| formula | space group | case | method | remark | density of electronic states g(E) within roughly 0.4 eV on either side of the Fermi level [states/eV per atom] |
|---|---|---|---|---|---|
| Ti5Se4 | I4/m, No. 87 | Li replacing Ti (12-fold site), 6.67% Li | GAM | - | 0.721 |
| WTa2Zr2C5 | C2/m, No. 12 | neutral Zr vacancy, 30-atom cell | DFT (PBEsol) | doubtful: it relaxed to a cell whose proportions differ from the given one's by over 8% | 0.276 |
| W2VB2 | P4/mbm, No. 127 | Ti replacing vanadium, 1 in 6 | HISS | - | 0.287 |
| Nb3V2N5 | P-6m2 | O substituting for N (next to 3 Nb and 3 V), 1 in 20 | DFT (PBEsol) | - | 0.171 |
| Be3Nb | R-3m | Hf substituting for Nb (16-fold site), 1 in 12 | AM05 | doubtful: the average over energy may be far from the value at the Fermi level itself, and can even change the other way | 0.351 |
| α-Sn | Fd-3m, No. 227 | - | r²SCAN+SOC | - | 0.063 |
| RhNb14Ta | P4/mmm, No. 123 | neutral Nb vacancy (site 3 of 5), 32-atom cell | SOGGA | - | 1.098 |
| AlCu4Y2Ge3 | C222, No. 21 | Sb replacing Ge (5-fold site), 1 in 9 | HSE06 hybrid DFT | - | 0.252 |